Calculated properties

MnSnTe$_4$Tl$_2$ in I$\bar{4}$2m, #121 | PBEsol | formation enthalpy: -0.17 eV per atom
V2Cu in Fmmm, +1.6% biaxial strain in the (001) plane | MACE-MPA-0 (machine-learned potential) | energy difference ΔE with respect to the unstrained lattice: 4.756 meV/atom | mean in-plane normal stress in the tension-positive convention: 3.575 GPa
Cr$_2$N$_5$Nb$_2$V in P$\bar{1}$, #2, C2/m order | HSE06 | density of states within about 0.4 eV of the Fermi energy: 0.186 states/eV per atom | near-E$_F$ spin polarization: 41.00 % | maximum atom-resolved spin moment: 2.555 μB
ScB2N3 in P63/m, on the lattice of AlB2N3 | r2SCAN+rVV10 | hole conductivity effective mass (directional harmonic mean): 1.714 mₑ
ReTiSe4 in Cmmm | LDA | formation enthalpy: -0.41 eV per atom
MnPdPt2Ni2 in P2/m | PBEsol | computed energy band gap: 0.00 eV
Cd$_2$SeTe$_3$Zn$_2$ in Fmm2, #42, Fmm2 order | GW (G0W0 from HSE06) | computed energy band gap: 1.75 eV
Cd$_5$Cu in Cmmm, #65 | r2SCAN | volume: 19.6 A^3/atom